Task: estimate the transition-state theory on rev-vdW-DF2//r²SCAN+rVV10 result for the reaction MoO2Cl2 → MoO2Cl* + Cl* at a full inhibitor layer of acetic acid (bound by AcOH → C2H3O2* + ½ H2; 7.4 per nm²), less one molecule per cell, on bare W(110) surface (lateral cell area 1.48 nm², under 10 Pa of gas) (remark: not checked against measurements; a product has no bond to the surface, and might desorb; an unconfirmed saddle; the inhibitors move aside, over an unknown barrier; the product can fall back, so it assumes a further step that takes 1 s; with estimated vibrations).
Answer: log10 of the net rate per site in s⁻¹, ignoring competing reactions (250 °C) -19.7, log10 of the net rate per site in s⁻¹, ignoring competing reactions (400 °C) -18.5 and log10 of the net rate per site in s⁻¹, ignoring competing reactions (550 °C) -17.7

Task: estimate the transition-state theory on HSE06-D3(BJ)//r²SCAN+rVV10 result for the reaction O-H* + HfCp2Cl2 → O-Hf(C5H5)2Cl* + HCl (HfCp2Cl2 = dichlorobis(cyclopentadienyl)hafnium) on amorphous SiO2 surface bearing 4.1 OH groups per nm² (lateral cell area 1.45 nm², under 10 Pa of gas) (remark: r2SCAN+rVV10 missed its lab check on sticking probabilities; a lower path may exist; one patch of a glass that a learned potential made; the adsorbed and transition states count from slightly different forms of the surface; the slab has a lower form).
Answer: log10 of the net rate per site in s⁻¹, ignoring competing reactions (150 °C) -0.2, log10 of the net rate per site in s⁻¹, ignoring competing reactions (250 °C) 1.2, log10 of the net rate per site in s⁻¹, ignoring competing reactions (350 °C) 0.5 and log10 of the net rate per site in s⁻¹, ignoring competing reactions (450 °C) 0.0

Task: estimate the transition-state theory on r²SCAN+rVV10 result for the reaction [C2H3O2]* + Mo(MeCp)(CO)2(NO) → [C2H3O2]Mo(MeCp)(CO)(NO)* + CO (Mo(MeCp)(CO)2(NO) = dicarbonyl(methylcyclopentadienyl)(nitrosyl)molybdenum) at a full inhibitor layer of acetic acid (bound by AcOH + OH* → C2H3O2* + H2O; 5.4 per nm²) on amorphous Al2O3 surface bearing 7.2 OH groups per nm² (lateral cell area 1.11 nm², under 10 Pa of gas) (remark: not checked against measurements; from a constrained structure, not a true saddle; one patch of a glass that a learned potential made; the reference layer relaxed to a lower form; the slab has a lower form; with estimated vibrations).
Answer: log10 of the net rate per site in s⁻¹, ignoring competing reactions (150 °C) -13.8, log10 of the net rate per site in s⁻¹, ignoring competing reactions (250 °C) -11.6 and log10 of the net rate per site in s⁻¹, ignoring competing reactions (350 °C) -10.1

Task: estimate the transition-state theory on r²SCAN+rVV10 result for the reaction N-H* + HfCp2Me2 → N-Hf(C5H5)2Me* + CH4 (HfCp2Me2 = bis(cyclopentadienyl)dimethylhafnium) at a full inhibitor layer of butanal (bound by butanal → C4H8O*; 0.9 per nm²) on amorphous Si3N4 with surface densities of 4.3 NH2 and 4.3 NH per nm² (lateral cell area 1.16 nm², under 10 Pa of gas) (remark: not checked against measurements; its edge-sharing tetrahedra may be unusually reactive; one patch of a glass that a learned potential made; the slab has a lower form; with estimated vibrations).
Answer: log10 of the net rate per site in s⁻¹, ignoring competing reactions (150 °C) -3.8, log10 of the net rate per site in s⁻¹, ignoring competing reactions (250 °C) -3.7 and log10 of the net rate per site in s⁻¹, ignoring competing reactions (350 °C) -3.6

Task: estimate the transition-state theory on rev-vdW-DF2//r²SCAN+rVV10 result for the reaction Ru(EtCp)2 → C14H17Ru* + H* (by C-H scission, on the surface's metal atoms; Ru(EtCp)2 = bis(ethylcyclopentadienyl)ruthenium) at a full inhibitor layer of hexafluoroacetylacetone (enol) (bound by Hhfac → C5HO2F6* + ½ H2; 2.8 per nm²) on bare TiN(100) (1.78 nm² cell, gas at 10 Pa) (remark: not checked against measurements; from a constrained structure, not a true saddle; its electronic state is in doubt; the final products' energy is unknown; with estimated vibrations).
Answer: log10 of the net rate per site in s⁻¹, ignoring competing reactions (150 °C) -36.6, log10 of the net rate per site in s⁻¹, ignoring competing reactions (250 °C) -29.8 and log10 of the net rate per site in s⁻¹, ignoring competing reactions (350 °C) -25.1

Q: What does transition-state theory on optB88-vdW//r²SCAN+rVV10 give for the reaction MoO2Cl2 → MoO2Cl* + Cl* at a full inhibitor layer of aniline (bound by aniline + OH* → C6H6N* + H2O; 4.3 per nm²), less one molecule per cell, on amorphous InGaZnO4 with 6.9 OH per nm² (1.16 nm² cell, gas at 10 Pa) (remark: not checked against measurements; one patch of a glass that a learned potential made; the product can fall back, so it assumes a further step that takes 1 s; the slab has a lower form; with estimated vibrations)?
A: The log10 of the net rate per site in s⁻¹, ignoring competing reactions (250 °C) is -8.2, the log10 of the net rate per site in s⁻¹, ignoring competing reactions (400 °C) is -9.3 and the log10 of the net rate per site in s⁻¹, ignoring competing reactions (550 °C) is -10.0.

Q: What does transition-state theory on rev-vdW-DF2//r²SCAN+rVV10 give for the reaction O-H* + HfCl4 → O-HfCl3* + HCl at a full inhibitor layer of trimethoxy(propyl)silane (bound by Si(nPr)(OMe)3 + H* → SiC5H13O2* + CH4O; 2.5 per nm²) on amorphous HfO2 surface bearing 6.7 OH groups per nm² (lateral cell area 1.19 nm², under 10 Pa of gas) (remark: not checked against measurements; from a constrained structure, not a true saddle; one patch of a glass that a learned potential made; the true top may be higher; with estimated vibrations)?
A: The log10 of the net rate per site in s⁻¹, ignoring competing reactions (150 °C) is -10.5, the log10 of the net rate per site in s⁻¹, ignoring competing reactions (250 °C) is -8.7 and the log10 of the net rate per site in s⁻¹, ignoring competing reactions (350 °C) is -7.5.

Q: What does transition-state theory on rev-vdW-DF2//r²SCAN+rVV10 give for the reaction N-H* + HfCl4 → N-HfCl3* + HCl on amorphous Si2N2O with 1.7 NH2, 3.4 OH and 3.4 NH per nm² (1.18 nm² cell, gas at 10 Pa) (remark: this method missed its lab check on sticking probabilities; a lower path may exist; includes a surface proton's move; its edge-sharing tetrahedra may be unusually reactive; one patch of a glass that a learned potential made; the slab has a lower form; with estimated vibrations)?
A: The log10 of the net rate per site in s⁻¹, ignoring competing reactions (150 °C) is -6.1, the log10 of the net rate per site in s⁻¹, ignoring competing reactions (250 °C) is -2.5, the log10 of the net rate per site in s⁻¹, ignoring competing reactions (350 °C) is -1.5 and the log10 of the net rate per site in s⁻¹, ignoring competing reactions (450 °C) is -1.4.

Task: estimate the transition-state theory on rev-vdW-DF2//r²SCAN+rVV10 result for the reaction O-[C3H9Si]* + MoO2Cl2 → O-MoOCl2(O[C3H9Si])* at a full inhibitor layer of (dimethylamino)trimethylsilane (bound by SiMe3(NMe2) + H* → SiC3H9* + C2H7N; 3.4 per nm²) on OH/H-terminated Si(100)-(2×1) (one of each per dimer, all OH on the same side of the dimer row) (lateral cell area 1.18 nm², under 10 Pa of gas) (remark: not checked against measurements; the product can fall back, so it assumes a further step that takes 1 s; with estimated vibrations).
Answer: log10 of the net rate per site in s⁻¹, ignoring competing reactions (250 °C) -21.7, log10 of the net rate per site in s⁻¹, ignoring competing reactions (400 °C) -18.6 and log10 of the net rate per site in s⁻¹, ignoring competing reactions (550 °C) -17.7

Q: What does transition-state theory on r²SCAN+rVV10 give for the reaction Hf(NMe2)4 → Hf(NMe2)3* + NMe2* (Hf(NMe2)4 = tetrakis(dimethylamido)hafnium) at a full inhibitor layer of ethanol (bound by EtOH → C2H5O* + ½ H2; 5.9 per nm²), less one molecule per cell, on bare Mo(110) surface (lateral cell area 1.54 nm², under 10 Pa of gas) (remark: not checked against measurements; a product has no bond to the surface, and might desorb; the inhibitors move aside, over an unknown barrier; the product can fall back, so it assumes a further step that takes 1 s; the reference layer relaxed to a lower form; with estimated vibrations)?
A: The log10 of the net rate per site in s⁻¹, ignoring competing reactions (150 °C) is -31.9, the log10 of the net rate per site in s⁻¹, ignoring competing reactions (250 °C) is -29.5 and the log10 of the net rate per site in s⁻¹, ignoring competing reactions (350 °C) is -27.8.

Task: estimate the transition-state theory on r²SCAN+rVV10 result for the reaction [C2H3O2]* + AlMe2(OiPr) → Me* + [C2H3O2]AlMe(OiPr)* (AlMe2(OiPr) = isopropoxodimethylaluminium) at a full inhibitor layer of acetic acid (bound by AcOH → C2H3O2* + ½ H2; 6.7 per nm²) on bare Cu(111) surface (lateral cell area 1.48 nm², under 10 Pa of gas) (remark: not checked against measurements; a chelated product may be lower; from a constrained structure, not a true saddle; with estimated vibrations).
Answer: log10 of the net rate per site in s⁻¹, ignoring competing reactions (150 °C) -0.1, log10 of the net rate per site in s⁻¹, ignoring competing reactions (250 °C) -0.4 and log10 of the net rate per site in s⁻¹, ignoring competing reactions (350 °C) -0.6

Task: estimate the transition-state theory on rev-vdW-DF2//r²SCAN+rVV10 result for the reaction Hf(NMe2)4 → C8H23HfN4* + H* (by C-H scission, on the surface's metal atoms; Hf(NMe2)4 = tetrakis(dimethylamido)hafnium) on O-precovered Ru(0001) (θ = 0.25 ML, hcp hollows, 2×2 structure) (lateral cell area 1.01 nm², under 10 Pa of gas) (remark: this method missed its lab check on sticking probabilities; assumes that the H is carried off; crowded by its periodic images; with estimated vibrations).
Answer: log10 of the net rate per site in s⁻¹, ignoring competing reactions (150 °C) 4.1, log10 of the net rate per site in s⁻¹, ignoring competing reactions (250 °C) 4.1, log10 of the net rate per site in s⁻¹, ignoring competing reactions (350 °C) 4.0 and log10 of the net rate per site in s⁻¹, ignoring competing reactions (450 °C) 4.0

Q: What does transition-state theory on r²SCAN+rVV10 give for the reaction [C2H5O]* + MoCl5 → Cl* + [C2H5O]MoCl4 at a full inhibitor layer of ethanol (bound by EtOH + OH* → C2H5O* + H2O; 5.6 per nm²) on Cu2O(100) with 5.6 bridging OH per 100 Å² (model for the native oxide on copper) (lateral cell area 1.43 nm², under 10 Pa of gas) (remark: not checked against measurements; from a constrained structure, not a true saddle; other bonds change too; the adsorbed precursor is ionized, so this holds only at about one per cell; with estimated vibrations)?
A: The log10 of the net rate per site in s⁻¹, ignoring competing reactions (250 °C) is 4.1, the log10 of the net rate per site in s⁻¹, ignoring competing reactions (400 °C) is 3.8 and the log10 of the net rate per site in s⁻¹, ignoring competing reactions (550 °C) is 3.4.

Task: estimate the transition-state theory on optB88-vdW//r²SCAN+rVV10 result for the reaction O-H* + HfCp2Cl2 → O-Hf(C5H5)Cl2* + CpH (HfCp2Cl2 = dichlorobis(cyclopentadienyl)hafnium) on amorphous Ta2O5 surface bearing 4.7 OH groups per nm² (lateral cell area 1.27 nm², under 10 Pa of gas) (remark: r2SCAN+rVV10 missed its lab check on sticking probabilities; one patch of a glass that a learned potential made; the slab has a lower form; with estimated vibrations).
Answer: log10 of the net rate per site in s⁻¹, ignoring competing reactions (150 °C) 0.1, log10 of the net rate per site in s⁻¹, ignoring competing reactions (250 °C) 2.0, log10 of the net rate per site in s⁻¹, ignoring competing reactions (350 °C) 1.5 and log10 of the net rate per site in s⁻¹, ignoring competing reactions (450 °C) 1.0

Task: estimate the transition-state theory on ωB97M-V//r²SCAN+rVV10 result for the reaction EtOH → OEt* + H* (by O-H scission; EtOH = ethanol) on amorphous MoO3 with an OH density of 4.1 nm⁻², as a model of native Mo oxide (lateral cell area 1.46 nm², under 10 Pa of gas) (remark: r2SCAN+rVV10 missed its lab check on sticking probabilities; a lower path may exist; one patch of a glass that a learned potential made; the product can fall back, so it assumes a further step that takes 1 s; with estimated vibrations).
Answer: log10 of the net rate per site in s⁻¹, ignoring competing reactions (150 °C) -4.6, log10 of the net rate per site in s⁻¹, ignoring competing reactions (250 °C) -6.3, log10 of the net rate per site in s⁻¹, ignoring competing reactions (350 °C) -7.5 and log10 of the net rate per site in s⁻¹, ignoring competing reactions (450 °C) -8.3